DFT results

Within r2SCAN+U shifted to the HSE06 gap, Rb2UBr5F in #8 is found to have a photon energy hν at the 1 per micron onset of direct absorption of 3.36 eV, a computed onset energy in excess of the band gap Eg of 0.13 eV, a photon energy hν at the 10 per micron onset of direct absorption of 5.22 eV, a direct absorption coefficient at 589 nm of 0.00 per μm and a theoretical maximum power conversion efficiency of a 0.5 μm thick solar cell from direct absorption of 0.8 %.